With RPBE-D3//r2SCAN+rVV10, we obtain for SiH2I2/fluorinated α-Al2O3(0001) (15.3 bridging F nm⁻²) (associative (non-dissociative) adsorption at 0.73 nm⁻²) (remark: not checked against measurements) a ΔE_ads (negative means binding) of -0.38 eV. With r2SCAN on r2SCAN+rVV10 geometries, we obtain for intact adsorbed TaCl5 on pristine p(2×2)-reconstructed Si(100) with buckled dimers (adsorbate coverage of 0.85 per nm²) (remark: partly dissociated, with a bond stretched by over 18%; at best metastable, as a reacted form is lower) an adsorption-induced vacuum level shift ΔE_vac (relative to the surface without adsorbate) of -0.22 eV. Calculations on an O vacancy near the interface of Hf0.5Zr0.5O2/SiO2 on Si(001) (4.6 Å into the amorphous Hf0.5Zr0.5O2 from interface 2, the first interface of SiO2 with Hf0.5Zr0.5O2, total charge +1, reaction: H in the O vacancy → the vacancy + H on a nearby anion) with r²SCAN (remark: one path at one site in one model; an end point may not be fully relaxed; the reactants have a lower arrangement; the end differs between HSE06 and r2SCAN; not checked against measurements) yield an energy change of the reaction (products minus reactants) of 1.58 eV. Calculations on the reaction 1/2 H2(g) → H(surface) on H-covered Cu(110) at a coverage of 5.6 H atoms/nm², starting from the clean surface (A = 0.72 nm² per surface cell) with rev-vdW-DF2//r2SCAN+rVV10 (remark: r2SCAN+rVV10 missed its lab check) yield a ΔEr averaged over coverage from 0 to this value of -0.16 eV and a ΔEr averaged over the coverage interval starting at 2.8 nm⁻² and ending at this coverage of -0.17 eV. Calculations on the gas-phase reaction SnH3(tBu) → SnH2 + isobutane with CCSD(T)//PBE0-D3(BJ) (remark: not checked against measurements) yield a ΔrH(298 K) of 48.0 kJ/mol. With RPBE//rev-vdW-DF2, we obtain for the reaction Co(iPr-amd)* + H* → Co* + HiPr-amd* on Co(0001) (HiPr-amd: N,N'-diisopropylacetamidine, iPr-amd: N,N'-diisopropylacetamidinate) (remark: this method puts whole depositions too far uphill) an energy of reaction with all species adsorbed separately of 0.72 eV. Calculations on the etch step *In + *OH + HF(g) + NH3(g) → *In-F + H2O(g) + NH3(g) (HF turning OH into H2O, with NH3 as the proton's relay, with its F going to In) on amorphous InGaZnO4 with a surface OH concentration of 6.9 × 10¹⁴ cm⁻² (A = 1.16 nm² per surface cell) with r2SCAN+rVV10 (remark: not checked against measurements; a better way to the gas may need less; one patch of a glass that a learned potential made; other bonds change too; the surface is metastable, as it has a lower form) yield a co-desorption energy of the two gaseous products of 1.63 eV. With a collision-limit estimate on ωB97M-V//PBE0-D3(BJ), we obtain for the gas-phase reaction GeCl3(OH) → GeCl3 + OH (remark: not checked against measurements) a common logarithm of an upper bound on the high-pressure-limit rate constant in s⁻¹ at 200 °C of -26.6, a common logarithm of an upper bound on the high-pressure-limit rate constant in s⁻¹ at 300 °C of -18.9 and a common logarithm of an upper bound on the high-pressure-limit rate constant in s⁻¹ at 400 °C of -13.5. Calculations on an unsupported 8-cation-layer HfO2 (210) slab cleaved from the antipolar Pbca phase (pristine surface, indexed using lattice parameters 10.0, 5.2 and 5.0 Å) with one-shot HSE06 on r2SCAN+rVV10 orbitals and geometries (remark: not checked against measurements) yield a surface energy σ (mean of both faces) of 1.6 J m-2, an E_rel (reference: bulk monoclinic P21/c) of 525.3 meV per cation and an E(parent bulk) − E(monoclinic P21/c bulk) of 56.9 meV per cation. With RPBE-D3//r2SCAN+rVV10, we obtain for HNMe2 adsorbed on Ge(100)-(2×1), with one Cl on each dimer atom (coverage 0.78 per nm², intact) (remark: not checked against measurements) a ΔE_ads (negative means binding) of -0.29 eV. With HSE06+rVV10 on r2SCAN+rVV10 geometries, we obtain for one Ni atom on defect-free freestanding single-layer 1H-MoSe2 (remark: the same calculation in r2SCAN+rVV10 missed its lab check) a maximum binding energy over all sites, relative to the free atom (positive = bound) of 1.97 eV and a transition-state energy relative to the isolated atom, for passage through the sheet of -0.60 eV. Calculations on an isolated In⁰–Pb⁰ atom pair (lowest electronic state found, head-on collision, vs. center-of-mass energy) with scalar-relativistic ωB97M-V (remark: not checked against measurements) yield a r_min(E = 300 eV) of 1.034 Å, a r_min(E = 1000 eV) of 0.773 Å and a r_min(E = 3000 eV) of 0.568 Å. With PBEsol, we obtain for Ca-Hf co-doped h-BN-like GaN (12.5% Ca, 12.5% Hf of cation sites), constrained to be planar (fully relaxed, single Ga36Ca6Hf6N48 SQS) (remark: not checked against measurements) an a-axis lattice constant of 3.450 Å and a c-axis lattice constant of 4.675 Å. With transition-state theory on optB88-vdW//r2SCAN+rVV10 (no better than guessing on published processes), we obtain for the initial uptake of MoOF4 after the inhibitor bis(dimethylamino)dimethylsilane (100 Pa; a full layer wherever it stays) on pristine Mo(110) compared with an amorphous Si3N4 surface carrying 4.3 NH2 and 4.3 NH groups per nm² (precursor partial pressure 10 Pa) (remark: r2SCAN+rVV10 missed its lab check on sticking probabilities; first steps on ideal surfaces, not a film's selectivity; one patch of a glass that a learned potential made; the slab has a lower form; this approach missed its lab check on selectivity; uptake on Mo(110) is rough) a log10 of the Mo(110)/Si3N4 uptake rate ratio at 250 °C of 0.0, a log10 of the Mo(110)/Si3N4 uptake rate ratio at 400 °C of 0.0 and a log10 of the Mo(110)/Si3N4 uptake rate ratio at 550 °C of 0.0. Calculations on an isolated Na⁰–P⁰ atom pair (lowest electronic state found, head-on collision, vs. center-of-mass energy) with scalar-relativistic r2SCAN (remark: not checked against measurements) yield a r_min(E = 1000 eV) of 0.363 Å and a r_min(E = 3000 eV) of 0.2232 Å. With LC-ωPBE + transition-state theory with a kT/h prefactor, we obtain for a C dangling-bond center (C occupying an outermost-layer Si site, three back bonds to C) near the interface in model 4 of SiO2 on the (0001) and (000-1) faces of 4H-SiC (0.9 Å into the 4H-SiC from interface 1, the Si face, (0001), of 4H-SiC against SiO2, total charge 0, reaction: C• + H2 → C-H + H) (remark: one path at one site in one model; the same calculation in HSE06 missed its lab check) a decadic logarithm of the forward rate constant in 1/s, corrected for zero-point energy, at 125 °C of 6.6, a decadic logarithm of the forward rate constant in 1/s, corrected for zero-point energy, at 400 °C of 9.4, a log10(k_rev/s⁻¹) with zero-point energy correction at 125 °C of 10.1 and a log10(k_rev/s⁻¹) with zero-point energy correction at 400 °C of 11.5. With PBEsol on r2SCAN+rVV10 geometries, we obtain for the 6-cation-layer rutile (P42/mnm) TiO2(100) slab in vacuum (peroxo groups on both faces, from 2 extra O on each per 54 Å², 2×2 cell) (remark: not checked against measurements) a surface energy σ (mean of both faces, relative to the crystal and free O2 at 0 K) of 0.9 J m-2, an energy change on O2 uptake by the bare film to form peroxide, per oxygen atom added (negative if favored) of 0.229 eV and an absolute vacuum-level difference between the two surfaces of 0.02 eV. With HSE06 (partly with r2SCAN force constants) + T-matrix and Boltzmann transport, we obtain for W on Al's site in wurtzite AlN (P63mc) (charge +1, 2 unpaired electrons, no free-carrier scattering, averaged over directions) (remark: the same calculation in r2SCAN missed its lab check on dopants that give free carriers; the defect's scattering is probably a little low; leaves out scattering by the defect's spin or reorientation) a phononic thermal conductivity at 300 K with 1 × 10¹⁷ defects per cubic centimeter of 336 W m⁻¹ K⁻¹, a κph (T = 300 K, n_def = 1 × 10¹⁸ cm⁻³) of 313 W m⁻¹ K⁻¹, a κL at 300 K with 1 × 10¹⁹ defects/cm³ of 237 W m⁻¹ K⁻¹, a κL at 300 K with 1 × 10²⁰ defects/cm³ of 107 W m⁻¹ K⁻¹ and a lattice thermal conductivity κL (300 K, 1e21 defects/cm³) of 26.6 W m⁻¹ K⁻¹. Calculations on Al(C2H5)2(CH3)* → Al(C2H5)2* + CH3* on Al-terminated Al3Ta(110) with harmonic transition-state theory on r2SCAN+rVV10//rev-vdW-DF2 (remark: the same calculation in rev-vdW-DF2 missed its lab check on barriers; no saddle, as the path falls straight to the products) yield a log10 kf(200 °C) in s⁻¹ of 11.6, a log10 kf(300 °C) in s⁻¹ of 12.3, a log10 kf(400 °C) in s⁻¹ of 12.5, a common logarithm of the rate constant of the back reaction in s⁻¹ per site, at 300 °C and unit coverages of 13.1 and a log10 of the reactive uptake coefficient per gas-surface collision at T = 300 °C of 0.0. Calculations on the reaction O-H* + MoO2Cl2 → O-MoO2Cl* + HCl (first ligand exchange) on bixbyite Y2O3(111) with a bridging hydroxyl coverage of 3.1 OH/nm² (lateral cell area of 1.94 nm²) with transition-state theory on r2SCAN+rVV10 (remark: this method missed its lab check on barriers; a higher saddle may lie on the way; a lower path may exist) yield a log₁₀ of the first-order rate constant for reaction from the adsorbed state, in s⁻¹, at 100 °C of -11.4, a log₁₀ of the first-order rate constant for reaction from the adsorbed state, in s⁻¹, at 200 °C of -6.2, a log₁₀ of the first-order rate constant for reaction from the adsorbed state, in s⁻¹, at 300 °C of -2.8 and a log₁₀ of the first-order rate constant for reaction from the adsorbed state, in s⁻¹, at 400 °C of -0.4. Calculations on a (100)-oriented freestanding β-Ga2O3 (C2/m) film 6 cation layers thick (ε∥ = +2% (biaxial), both faces clean, (hkl) in the 12.2 × 3.0 × 5.8 Å setting) with one-shot HSE06 on r2SCAN+rVV10 orbitals and geometries (remark: not checked against measurements) yield a surface energy σ (mean of both faces, relative to the equally strained crystal) of 0.6 J m-2, an energy relative to the bulk β (C2/m) phase without strain of 137.0 meV per cation and an energy of the equally strained crystal that it was cut from relative to the bulk β (C2/m) phase without strain of 16.7 meV per cation. Calculations on the first transition state in the aqueous cleavage of the Si-O bond of SiF3-OSi(CH3)3 (a cluster model of a silylated oxide or low-k film) by HF (3 further explicit waters, etchant at 1 mol/L, associative path; at this point: Si-F forms and 2 H transfers) with ωB97M-V/SMD//B3LYP-D4 yield a Si-O WBO (bond to leaving group) of 0.78, an intrinsic atomic orbital (IAO) charge on the Si center of 2.08 e, an IAO charge on the leaving O of -0.99 e and a Wiberg index of the developing Si···F bond of 0.19. With r²SCAN, we obtain for interstitial H in a stack of monoclinic HfO2(010) between Mo(110) electrodes (1.2 Å from the electrode's outer plane at interface 1, 9.4×10¹³ per cm²) (remark: one site in one model; only its sign was checked against measurements) a change in n-type Schottky barrier height, ΔSBH_n (positive with rising EWF) of 0.00 eV. Calculations on an adlayer of tmm on Ru(10-11) (0.93 nm² cell, tmm: trimethylenemethane) with rev-vdW-DF2 yield a ΔEf per adsorbate at 1.1 nm^-2 vs. CH4(g) and H2(g), mean of 2.02 eV, a ΔEf per adsorbate at 2.2 nm^-2 vs. CH4(g) and H2(g), mean of 2.20 eV, a ΔEf per adsorbate at 3.2 nm^-2 vs. CH4(g) and H2(g), mean of 2.31 eV and a ΔEf per adsorbate at 4.3 nm^-2 vs. CH4(g) and H2(g), mean of 2.87 eV. Calculations on flake-C10 adsorbed on Ir(111) (flake-C10: two fused rings of six bare carbon atoms) with r2SCAN+rVV10//rev-vdW-DF2 (remark: the same calculation in rev-vdW-DF2 missed its lab check) yield a formation energy ΔEf with respect to gaseous CH4 and H2 of 19.28 eV. With r²SCAN, we obtain for Ta on Si's site in TiSi2 (Fddd) (with a the shortest axis and c the longest) (remark: not checked against measurements) a formation energy above that of the most favorable Ta site, at the Ti-rich extreme where the formation energy of a native defect falls to zero of 0.59 eV, a formation energy above that of the most favorable Ta site, at the Si-rich extreme where the formation energy of a native defect falls to zero of 6.07 eV and an E_f − E_f,min for Ta sites at mid-range chemical potentials of 3.33 eV. Calculations on an O vacancy with added F near the interface of amorphous Al2O3 on amorphous InGaZnO4 (1.4 Å into the amorphous Al2O3 from interface 2) with HSE06 (remark: one site in one model; a nearby site is lower; a lower state of another sort isn't counted; a lower structure may be missing; not checked against measurements) yield a binding energy versus interstitial F 4.2 Å into amorphous Al2O3, positive if bound, p-type limit with EF at the a-InGaZnO4 VBM of 1.89 eV, an Eb (positive if bound) vs. interstitial F 4.2 Å into amorphous Al2O3, EF at mid-gap of amorphous InGaZnO4 of 1.89 eV and an EB, positive when bound, relative to interstitial F 4.2 Å deep in amorphous Al2O3, EF = E_CBM of amorphous InGaZnO4 of 1.89 eV. With rev-vdW-DF2//r2SCAN+rVV10, we obtain for the etch step (*N)2(*NH)SiF + HF(g) + H2O(g) → (*N)(*NH)SiF2 + *NH + H2O(g) (HF breaking the Si-N back bond (to *N), with H2O as the proton's relay) on amorphous Si3N4 with NH2 and NH surface densities of 4.3 and 4.3 nm⁻² (Si site with initial bond lengths Si-F 1.61 Å and Si-N 1.70, 1.78, 1.82 Å, breaking the 1.78 Å bond, 1.16 nm² cell) (remark: not checked against measurements; a better way to the gas may need less; its edge-sharing tetrahedra may be unusually reactive; one patch of a glass that a learned potential made; one site of one small amorphous model; the surface is metastable, as it has a lower form) an energy required to desorb the volatile reaction product of 0.53 eV. With PBEsol ΔSCF on HSE06 geometries, we obtain for a Ga atom (bonded to 4 O at 1.85 to 1.87 Å; 5.2 Å into the amorphous InGaZnO4 from the interface) in a stack of amorphous SiO2 on amorphous InGaZnO4 (remark: atoms' shifts narrowly missed their lab check; one small model of the interface) a Ga 2p binding energy shift relative to the average inside the amorphous InGaZnO4 of 0.16 eV, an initial-state component of the gallium 2p chemical shift from the mean peak position inside the amorphous InGaZnO4 of 0.19 eV and a final-state contribution to the Ga 2p core-level shift relative to the mean line inside the amorphous InGaZnO4 of -0.03 eV. Calculations on the reaction O-HfCl3* + Me2NNH2 → O-HfCl2(NHNMe2)* + HCl (co-reactant's ligand exchange; following O-H* + HfCl4 → O-HfCl3* + HCl; the grafted Hf is bonded to one O and one OH of the surface) on α-cristobalite SiO2(101) with 4.9 single silanols per nm² (1.63 nm² cell) with HSE06-D3(BJ)//r2SCAN+rVV10 (remark: r2SCAN+rVV10 missed its lab check on barriers; a barrierless path may exist; a lower path may exist; the saddle may be that of another motion) yield an activation barrier from the adsorbed state of 1.03 eV, a transition state energy with respect to the isolated reactants of -0.15 eV, an Eb,rev from an intermediate state of 0.44 eV and an overall energy barrier including desorption (largest rise from any state to a later one) of 1.40 eV. With HSE06 + a hydrogenic model with r2SCAN's band mass, we obtain for the aluminum interstitial in 2H-WSe2 (remark: a lower state may be missing; this method missed its lab check) a donor level (0/+) above Ev of 1.46 eV and a donor level (0/+) below Ec of 0.06 eV. Calculations on manganese at the zinc position in B4 ZnO (charge +1, spin 2, about Cs symmetry, nucleus: Zn with 4 O at 1.95 to 2.02 Å, 3.26 Å from the atom with the most spin, mean of 2 alike) with HSE06 (remark: the isotropic part lacks core polarization) yield a smallest-magnitude principal value of the ⁶⁷Zn hyperfine tensor of 1.44 MHz, a ⁶⁷Zn principal hyperfine coupling constant (intermediate in magnitude) of 1.54 MHz and a ⁶⁷Zn principal hyperfine coupling constant (largest in magnitude) of 2.08 MHz.